First-principles data

monoclinic gallium sesquioxide, O–Ge complex (O_i–Ge_Ga), in its lowest form at each charge; HSE06 (remark: the pair may not be bound; not checked against measurements); relaxation volume ΔV_rel of the +2 charge state, Fermi energy at the valence band edge 9.0 Å^3; defect relaxation volume in charge state +2 at E_F = E_CBM 23.8 Å^3
the reaction AlH2(CH2CHCH2)* → AlH(CH2CHCH2)* + H* on Al/Co-terminated CoAl(110); r²SCAN+rVV10//rev-vdW-DF2 (remark: this method puts whole depositions too far uphill; the slab's lower magnetic state isn't used); energy of reaction with all species adsorbed separately -0.37 eV